GdScH2Br4 in P-6m2 | r2SCAN+rVV10 | 5d-projected electron count per Gd site in the occupied bands: 2.0 | 4f-projected electron count per Gd site in the occupied bands: 7.1 | DOS-weighted average of E − E_VBM over occupied Gd 4f states: -3.87 eV | 3d-projected electron count per Sc site in the occupied bands: 1.7 | 1s-projected electron count per H site in the occupied bands: 1.2 | DOS-weighted average of E − E_VBM over occupied H 1s states: -2.73 eV
BiMg2GaO6 in R3 | r2SCAN | electron effective mass: 0.39 mₑ
La6SnO12 in P-1 | HSE06 | calculated minimum direct band gap: 0.24 eV
Tl2CdGeO4 in Pmn21 | r2SCAN+rVV10 | energy above the convex hull: 20 meV atom⁻¹ | cohesive energy: 4.01 eV atom⁻¹ | density: 7.50 g/cc | formation energy per atom including spin-orbit coupling: -1.290 eV atom⁻¹
Fe5Cr(PO4)6 in R3 | r2SCAN+U | shear modulus G: 61.1 GPa | elastic modulus (E): 162 GPa | Poisson ratio: 0.33 | density: 3.52 g/cc | bulk modulus B: 156 GPa | universal elastic anisotropy index: 0.07
BaPo (barium polonide) in Fm-3m | r2SCAN+rVV10 | 5p-projected electron count per Ba site in the occupied bands: 6.0 | DOS-weighted average of E − E_VBM over occupied Ba 5p states: -12.90 eV | 6p-projected electron count per Po site in the occupied bands: 5.4 | DOS-weighted average of E − E_VBM over occupied Po 6p states: -1.04 eV
Pd4AuAs in C2/m | r2SCAN | bulk resistivity times mean free path along the axis where the product is largest: 26.3 ×10⁻¹⁶ Ω m²
Cu3Mo4O12 in R-3 | r2SCAN+U | N_v at 300 K: 9.7e+19 cm^-3 | separation of the two highest valence bands in the VBM spin channel: 0.00 eV | energy offset to the valence-band maximum of the other spin channel: 0.51 eV